Simulation summary

1. Al_Si at the a-Ti0.62Si0.38/Si contact (sample 1, plane 2, site 3, neighbours: 1 Ti, 4 Si): r2SCAN volume increase due to the dopant 3.81 Å3, energy remaining after the dopant is removed 0.00041 eV, residual volume change after dopant removal (absolute value) 0.19 Å3
2. B for Si in the film (site 2, with 4 Ti and 4 Si as neighbours) at a contact of amorphous Ti0.50Si0.50 on Si, sample 3: r2SCAN volume increase due to the dopant -5.38 Å3, energy remaining after the dopant is removed 0.00040 eV, residual volume change after dopant removal (absolute value) 0.14 Å3
3. substitutional P on Si site 11 (8 Ti and 1 Si neighbors) in the film of the amorphous Ti0.50Si0.50/Si contact (sample 14): r2SCAN volume increase due to the dopant -1.52 Å3, energy remaining after the dopant is removed -0.00031 eV, residual volume change after dopant removal (absolute value) 0.041 Å3
4. Sb-on-Si substitution with 2 Ti, 2 Ge and 2 Si neighbours at the a-Ti0.33(Si,Ge)0.67-on-Si0.5Ge0.5 contact (layer 1, site 2, sample 4): r2SCAN volume increase due to the dopant 9.52 Å3, energy remaining after the dopant is removed 0.00067 eV, residual volume change after dopant removal (absolute value) 0.20 Å3
5. P for Si in plane 1 (site 3, with 1 Ti, 1 Ge and 2 Si as neighbours) at a contact of amorphous Ti0.50(Si,Ge)0.50 on Si0.5Ge0.5, sample 1: r2SCAN volume increase due to the dopant -0.751 Å3, energy remaining after the dopant is removed 0.0013 eV, residual volume change after dopant removal (absolute value) 0.25 Å3
6. amorphous Ti0.50Si0.50 contact on Si (wide sample 2) with S in place of the Si atom at site 1 in the film (adjacent to 2 Ti and 4 Si): r2SCAN volume increase due to the dopant -4.21 Å3, energy remaining after the dopant is removed -0.00044 eV, residual volume change after dopant removal (absolute value) 0.31 Å3
7. Ga for Si in plane 5 (site 2, with 4 Si as neighbours) at a contact of amorphous Ti0.50Si0.50 on Si, sample 1: r2SCAN volume increase due to the dopant -0.0319 Å3, energy remaining after the dopant is removed 0.00036 eV, residual volume change after dopant removal (absolute value) 0.074 Å3
8. gallium impurity occupying germanium site 3 in plane 5, surrounded by 3 Ge and 1 Si, at an amorphous Ti0.50(Si,Ge)0.50 contact on Si0.5Ge0.5 (sample 9): r2SCAN volume increase due to the dopant -3.33 Å3, energy remaining after the dopant is removed 0.00085 eV, residual volume change after dopant removal (absolute value) 0.38 Å3
9. As for Si in plane 2 (site 2, with 2 Ge and 2 Si as neighbours) at a contact of amorphous Ti0.50(Si,Ge)0.50 on Si0.5Ge0.5, sample 12: r2SCAN volume increase due to the dopant 3.70 Å3, energy remaining after the dopant is removed 0.0013 eV, residual volume change after dopant removal (absolute value) 0.23 Å3
10. a-Zr0.50Si0.50/Si (contact sample 1, dopant: Ga_Si, plane 2, site 3, NN: 4 Si): r2SCAN volume increase due to the dopant -0.987 Å3, energy remaining after the dopant is removed 0.00068 eV, residual volume change after dopant removal (absolute value) 0.14 Å3
11. As_Si at the a-Ti0.50Si0.50/Si contact (sample 11, plane 2, site 1, neighbours: 1 Ti, 4 Si): r2SCAN volume increase due to the dopant 4.04 Å3, energy remaining after the dopant is removed 3e-05 eV, residual volume change after dopant removal (absolute value) 0.062 Å3
12. substitutional Sn on Si site 4 (7 Ti and 3 Si neighbors) in the film of the amorphous Ti0.50Si0.50/Si contact (sample 3): r2SCAN volume increase due to the dopant 8.83 Å3, energy remaining after the dopant is removed 0.0028 eV, residual volume change after dopant removal (absolute value) 0.15 Å3